DFT results

Task: estimate the r2SCAN+U result for MgFe2O3 (Cmcm, orthorhombic).
Answer: computed direct band gap 1.08 eV

Task: estimate the HSE result for ScVO3 (Ibca, orthorhombic).
Answer: computed direct band gap 2.53 eV

Q: What does HSE give for CsPrF4 (Pnma) (remark: 4f levels left out)?
A: The computed direct band gap is 9.07 eV.

Task: estimate the HSE result for Mg11Al2O2(NH)2(CN2)9Cl2 (P-3m1).
Answer: computed direct band gap 0.99 eV

Task: estimate the HSE result for LiScZrSn2Ta2O13 (P21).
Answer: computed direct band gap 5.35 eV, computed E_gap with SO coupling 5.28 eV, density 6.81 g/cm^3 and signed distance to the hull of all other phases (positive above) 67 meV atom⁻¹

Task: estimate the r2SCAN+U result for Pd3Ti2Ta2O12 (C2/m).
Answer: computed direct band gap 0.58 eV

Q: What does HSE give for Cu2HgSiO4 (Pmn2_1, orthorhombic)?
A: The computed direct band gap is 0.41 eV, the computed E_gap with SO coupling is 0.42 eV, the density is 7.09 g/cm^3 and the signed distance to the hull of all other phases (positive above) is 226 meV atom⁻¹.

Task: estimate the r²SCAN result for La3V2O7 (C2/m, monoclinic).
Answer: computed direct band gap 0.20 eV